Simulation summary

With ωB97M-V//r2SCAN+rVV10, we obtain for the reaction O-H* + HfCpCl3 → O-HfCl3* + CpH (HfCpCl3 = trichloro(cyclopentadienyl)hafnium) at a full inhibitor layer of butanethiol (bound by BuSH + OH* → C4H9S* + H2O; 3.3 per nm²) on non-crystalline HfO2 with 6.7 surface OH groups per square nanometer (in-plane cell area 1.19 nm²) (remark: not checked against measurements; an unconfirmed saddle; one patch of a glass that a learned potential made) a ΔE‡ relative to the separated reactants of 0.99 eV, an activation barrier from the adsorbed state of 2.56 eV and a TS energy on the inhibited surface relative to that on the uninhibited surface, each at its best site of 2.13 eV.